Calculated properties

At the r2SCAN on r2SCAN+rVV10 geometries level, a surface F atom (bonded to Al; accepting an H bond from N; 0.1 Å below the adsorbate-free surface's top heavy atom; F-Al 1.67 Å; one of 3 alike) beside intact adsorbed NH3 on AlN(0001) with 0.75 F per top-layer Al atom (coverage = 1.00/nm2) (remark: the slab has an unscreened polarization field; a bond of the surface opens) shows an initial-state Bader charge of F (no core hole) of -0.85 e, a q_Bader(F) with the core hole (hole charge included) of -0.01 e and a difference between the highest and lowest initial-state F 1s shifts of like atoms of 0.15 eV.